DFT results

[r²SCAN] beta-trisilicon tetranitride in P6₃/m, phosphorus incorporated on the silicon sublattice (PSi), charge -3, P relaxed off the site, like an interstitial beside a vacancy: off-center displacement of P = 1.80 Å